First-principles data

- In₂Ga₃Al₃N₈ in Pm, Pm order with 53% unlike pairs: DFT (r2SCAN) energy relative to the Pm ordering with 60% unlike pairs -0.364 meV/atom